Computed values

GGA-PBEsol run on Sc2Cu4Ni2Ge in C2/m finished: DOS near E_F (about ±0.4 eV) = 0.519 states/eV per atom, ΔH_mix relative to Sc2Ni6Ge (C2/m) and Sc2Cu6Ge (C2/m) = -20.64 meV per atom
r²SCAN+SOC run on SrPtAu11 in P-1, neutral gold-site vacancy (V_Au) (site 2 of 7), 26-atom cell finished: DOS near E_F (about ±0.4 eV) = 0.324 states/eV per atom